When the (10-11) surface of NiAs-type ScTe (P63/mmc) is calculated with r²SCAN+rVV10, the WF is 2.7 eV.
When Sr2PdTiO6 (R-3) is calculated with HSE, the calculated minimum direct band gap is 2.38 eV.
We ran r²SCAN on L10 CoPd and found that its total magnetic moment per atom is 1.2 μB per atom. In experiments on CoPd (Fm-3m), the saturation moment per atom is 1.16 μB (extrapolated to 0 K and infinite field, magnetic induction).
When orthorhombic VSe5 (#63) (scheme: MBD-FI, parts: layers) is calculated with HSE06+TS (on r²SCAN+rVV10's structures), the HSE06+TS exfoliation energy is 18.78 meV/Å^2.
We ran r²SCAN on monoclinic Ba2Ni (#12) and found that its heat of formation is 0.0 eV/atom.
When a Bi-on-Se substitution in orthorhombic HgZn3Se4 (#31) is calculated with r²SCAN+rVV10, against HSE06's band edges, the donor CTL below the CB minimum is 1.16 eV, the defect acceptor level above the valence band edge is 0.91 eV and the deepest defect level measured from the nearest band edge is 0.78 eV.
We ran RPBE on the (101) surface of CuRh2O4 (I41/amd) (remark: on (101), next to Rh) and found that its dissociation barrier of adsorbed H2 (RPBE) is 0.25 eV, its E_TS for H2 dissociation in RPBE is -0.40 eV and its dissociative chemisorption energy of H2 with fragments on neighbouring sites at the RPBE level is -0.54 eV.
When a (11-20)-oriented surface of hexagonal EuZn5 (#191) is calculated with r²SCAN+rVV10, the surface formation energy is 1.3 J/m².